{"formula": "tetragonal Mn-Fe-Ni-Ga compound MnFeNi4Ga2", "sg": "No. 123", "xc": "HSEsol", "theoretical band gap [eV]": 0.0}
{"formula": "orthorhombic Ti-Rh-Cu compound TiRhCu", "sg": "No. 63", "xc": "PBEsol", "volume [Å³/atom]": 14}
{"formula": "orthorhombic titanium platinum silicide (TiPtSi2)", "sg": "No. 63", "xc": "MS-PBEl", "density of states within about 0.4 eV of the Fermi level [states/eV per atom]": 0.323}
{"formula": "PdNiSi", "sg": "P4/nmm", "xc": "PBEsol+DMFT", "largest lasting moment of a d shell in the paramagnet [μB]": 0.022, "largest instantaneous moment of a d shell [μB]": 0.955, "mass enhancement of the quasiparticles": 1.096}
{"formula": "monoclinic Pd-Cd-Cu-Au compound PdCd2Cu2Au2", "sg": "No. 6", "case": "superlattice, 2/2 stacking", "xc": "PBEsol", "volume [Å³/atom]": 17}
{"formula": "β-molybdenum digermanide", "sg": "No. 139", "xc": "PBEsol+DMFT", "largest lasting moment of a d shell in the paramagnet [μB]": 0.032, "largest instantaneous moment of a d shell [μB]": 1.712, "mass enhancement of the quasiparticles": 1.069}
{"formula": "orthorhombic cesium barium strontium antimonide (Cs2BaSrSb2)", "sg": "No. 51", "case": "superlattice, 2/2 stacking", "xc": "r2SCAN", "volume [Å³/atom]": 51}
{"formula": "Pb2HfZrO6", "sg": "Amm2", "case": "1 + 1 superlattice", "xc": "PBEsol", "hole mass (harmonic mean over directions) [m_e]": 0.570}
{"formula": "L12 VRh3", "xc": "PBEsol", "theoretical band gap [eV]": 0.0}
{"formula": "LN-type zinc metatitanate", "xc": "RPA@r2SCAN", "formation energy [eV/atom]": -2.6, "expt.": "ZnTiO3 (R-3): formation enthalpy = -309.1 kcal/mol (298 K)"}
{"formula": "tetragonal Hf-Zr-Cu-Sn compound HfZrCu2Sn4", "sg": "No. 99", "xc": "PET-OMat-S (machine-learned potential)", "volume [Å³/atom]": 20}
{"formula": "monoclinic Ir3SiGe", "sg": "No. 10", "case": "superlattice, 1/1 stacking", "xc": "PBEsol", "formation energy [eV/atom]": -0.4}
{"formula": "tetragonal nickel palladium boride (NiPdB)", "sg": "No. 127", "case": "superlattice, 1/1 stacking", "xc": "HSE06", "formation energy [eV/atom]": -0.1}
{"formula": "orthorhombic Y-Pd-Al compound Y2PdAl", "sg": "No. 38", "xc": "HLE17", "density of states within about 0.4 eV of the Fermi level [states/eV per atom]": 1.011}
{"formula": "La4GePTe2", "sg": "Cmmm", "xc": "PET-MAD-S 1.6 (machine-learned potential)", "shear modulus (Hill average) [GPa]": 27.79, "Young's modulus (Hill average) [GPa]": 70.87, "Poisson's ratio (Hill average)": 0.275, "longitudinal speed of sound in a polycrystal [km/s]": 3.881, "transverse speed of sound in a polycrystal [km/s]": 2.163, "elastic Debye temperature [K]": 226.0}
{"formula": "tetragonal Gd2VAsO8", "sg": "No. 119", "case": "superlattice, 1/1 stacking", "xc": "r2SCAN", "remark": "doubtful", "hole mass (harmonic mean over directions) [m_e]": 4.258}